compound, system, theory, remark, total energy difference with respect to the Pca2_1 ferroelectric film [meV per formula unit]
"Zn:ZrO2 in the antipolar Pbca phase, 3.12 cation% Zn, with compensating V_O on 1.56% of O sites", "clamped to the polar phase's (111) plane at +2% biaxial strain, in its own lowest orientation, one quasi-random Zr31ZnO63 cell", r2SCAN+rVV10, not checked against measurements, 5.5
non-polar orthorhombic (Pbcn) HfO2 with Sn on 6.25% of the cation sites, "clamped to the polar phase's (111) plane at +2% biaxial strain, in its own lowest orientation, one quasi-random Hf30Sn2O64 cell", r2SCAN+rVV10, not checked against measurements, 34.8